DFT results

formula; space group; case; functional; remark; result
Y4GeTe4; C2/m, No. 12; point defect F_Te, 4i position, fractional coordinates 0.4, 0, 0.6; r2SCAN+rVV10 with HSE06 band edges; -; "(0/+) charge transition level above the VBM 0.17 eV; donor ionization energy (0/+) 0.01 eV"
Sc5Rh2In4; Pbam, No. 55; (110) facet, In termination above In and Rh; r²SCAN; -; workfunction 4.12 eV
C11b TaNi2; -; (001) facet, Ni termination above Ta; r²SCAN; -; scalar surface stress ½ Tr f (positive if tensile) 2.5 N/m
Na2CaZrSi2O7F2; P21/c, No. 14; point defect La_Ca; r2SCAN with HSE06 band edges; further charges may be stable; emission FWHM at room temperature for hole capture in charge state 0 0.81 eV
SrFe3(P2O7)2; P21/c; (010) surface, ending in O (out of FeO2) over O, P, O, FeO (out of FeO2) and O; r2SCAN+U; -; surface energy per unit area 0.77 J/m²
Zn4(P2S6)3; C2/m, No. 12; point defect H_i; HSE; -; "(-/+) charge transition level above the VBM 1.70 eV; (-/+) charge transition level below the CBM 1.07 eV"
Ba3SrRu2O9; C2/c, No. 15; (010) facet, a half-occupied layer of Ba2Sr2 termination above O; r²SCAN; -; "energy of occupied surface states above the valence band maximum 0.16 eV; scalar surface stress ½ Tr f (positive if tensile) 1.6 N/m"
praseodymium indate perovskite; -; point defect Mg_In; r2SCAN with HSE06 band edges; -; "zero-phonon transition energy for electron capture by the q = 0 defect 3.59 eV; dFC (electron capture, initial charge state 0) 0.92 eV; average phonon energy for electron capture in charge state 0 46 meV; lower bound on the Huang–Rhys factor S for electron capture in charge state 0 20.0; classical ΔEb for nonradiative electron capture at charge 0 1.92 eV; PL peak position for radiative electron capture by the 0 charge state 2.66 eV"
LaCuW2O8; P-1; (10-1) surface, ending in O over O; r²SCAN; -; shift of the outer O atoms toward the vacuum, relative to the slab midplane 0.08 angstrom
rock-salt SrTe; Fm-3m; interstitial Li; HSE; -; "(0/+) charge transition level above the VBM 2.40 eV; donor ionization energy (0/+) 0.05 eV"
CoNiSi; Pnma; (001) surface, ending in Ni over Si; r²SCAN; -; scalar surface stress ½ Tr f (positive if tensile) 3.8 N/m
YSnF7; P21/c, No. 14; point defect Mg_Y; r2SCAN with HSE06 band edges; further charges may be stable; full width at half maximum of the emission band at room temperature for electron capture at charge 0 0.91 eV
tin monoxide (SnO); Pmn21, No. 31; point defect N_O, optimal growth conditions for forming the defect; r2SCAN+rVV10 with HSE06 band edges; -; "formation energy E_f of the defect with charge 0 for a Fermi level at the top of the valence band 2.49 eV; formation energy E_f of the defect with charge -1 for a Fermi level at the top of the valence band 2.71 eV"
(AlxSc1−x)2O3 (x = 0.625); R-3c, No. 167; random-alloy phase; HSE; -; calculated SOC-corrected band gap 6.32 eV
Li3Au; Fm-3m; (100) surface, ending in half a plane of Li over LiAu; r²SCAN; -; surface energy per unit area 0.66 J/m²
Al2V4O9; C2/c, No. 15; (001) facet, V termination above 3 O, from the bulk band edges; r2SCAN+U; -; E_vac − E_CBM 3.16 eV
Hf2N2S; Immm, No. 71; point defect Dy_Hf; HSE; 4f levels left out; "acceptor ionization energy (-/0) 0.01 eV; (-/0) charge transition level below the CBM 3.19 eV"
stibiocolumbite (NbSbO4); -; point defect v_Nb; r2SCAN with HSE06 band edges; further charges may be stable; "(-/3+) charge transition level above the VBM 1.10 eV; (-/3+) charge transition level below the CBM 2.63 eV; (3-/-) charge transition level above the VBM 1.10 eV; (3-/-) charge transition level below the CBM 2.63 eV; (5-/3-) charge transition level above the VBM 1.55 eV; (5-/3-) charge transition level below the CBM 2.18 eV"
Ba2Al; I4/mmm, No. 139; -; r2SCAN+rVV10; -; "exfoliation energy normalised by in-plane area 34.6 meV/Å^2; energy of exfoliation 205 meV atom⁻¹; monolayer DOS at EF 0.66 per eV per atom; Φ_monolayer 2.49 eV; monolayer thickness excluding van der Waals radii 3.82 angstrom"
C6H5Br3Se; C2/c, No. 15; (010) facet, 2 H termination above 2 H, 4 C, C2H2, C2H2 and 4 C, from the bulk band edges; HSE; -; E_vac − E_CBM 3.24 eV
V5P3; P63/mcm, No. 193; -; r²SCAN; -; "V–P nearest-neighbor distance 2.35 angstrom; shortest V–V distance 2.39 angstrom"
BaCuP; P63/mmc, No. 194; (0001) facet, a half-occupied layer of Ba termination above CuP; r²SCAN; -; scalar surface stress ½ Tr f (positive if tensile) 0.8 N/m
CsCl-type MgRh; Pm-3m, No. 221; point defect v_Rh^{×}, under rhodium-rich conditions; r²SCAN; -; "formation energy without structural relaxation 1.31 eV; ΔM_tot 0.0 μ_B"
MgGa2TeSe3; P1; (001) surface, ending in half a plane of Ga over 2 Se, from the bulk band edges; r2SCAN+rVV10; -; E_vac − E_CBM 4.34 eV
cubic Zn2Ti3O8; -; point defect Nb_Ti; HSE; further charges may be stable; "(0/+) charge transition level above the VBM 4.04 eV; donor ionization energy (0/+) 0.37 eV"
CdAl4As4Se; R3m; Al vacancy, site 3a at 0 0 0.59; r2SCAN with HSE06 band edges; further charges may be stable; "number of unpaired electrons per defect of charge +1 0.00; number of unpaired electrons per defect of charge 0 1; number of unpaired electrons per defect of charge -2 1; number of unpaired electrons per defect of charge -3 0.00"
CoCu3Al4; P4/mmm, No. 123; (001) facet, a half-occupied layer of Cu termination above Al, Cu, Al and Co; r²SCAN; -; site-projected magnetic moment of the outermost Co atoms 0.84 μ_B
Cu6SnWSe8; F-43m, No. 216; self-trapped hole polaron; r²SCAN; no self-trapped carrier was found; self-trapping energy 0.00 eV
CeRhAs; Pnma, No. 62; (101) facet, As termination above Rh; r²SCAN; -; site-projected magnetic moment of the outermost Ce atoms 0.86 μ_B
Sc3MgO; Pm-3m, No. 221; (110) facet, a half-occupied layer of Sc termination above ScMgO; r²SCAN; -; surface energy per unit area 1.54 J/m²
zirconium germanate (ZrGeO4); I41/a, No. 88; point defect N_O; r2SCAN with HSE06 band edges; -; "(0/+) charge transition level above the VBM 1.32 eV; donor ionization energy (0/+) 4.46 eV; acceptor ionization energy (-/0) 2.34 eV; (-/0) charge transition level below the CBM 3.44 eV"
chalcopyrite GaAlAs2; -; (110) facet, GaAlAs2 termination above GaAlAs2; r²SCAN; -; "shift of the outer As atoms toward the vacuum, relative to the slab midplane 0.22 angstrom; shift of the outer Ga atoms toward the vacuum, relative to the slab midplane -0.45 angstrom; shift of the outer Al atoms toward the vacuum, relative to the slab midplane -0.46 angstrom"